SevenNet-l3i5 (machine-learned potential) run on orthorhombic ZrGd₂O₅ [Cmcm], (001) surface, d_slab = 16.3 Å finished: surface energy σ = 1.1 J m⁻²